Formula & Symmetry & System & Method & Remark & Overall reaction energy per removed atom [eV] \\
\hline
fluorinated α-Al2O3(0001) with 10.2 F/nm² & - & reaction Al* + 3 F* + PEt3(g) → Al vacancy + AlF3(PEt3)(g) at a top Al atom (originally bonded to 3 F and 3 O), 1.37 nm² cell of a rebuilt version of the surface & r2SCAN+rVV10 & not checked against measurements; the surface has many rebuilt forms, and lower ones may exist & 3.01 \\
bulk solid SrF2 & Fm-3m & etch reaction SrF2(s) + iPrOH(g) → SrF(OiPr)(g) + HF(g) & RPBE//r2SCAN+rVV10 & only r2SCAN+rVV10 has a lab check's verdict & 4.02 \\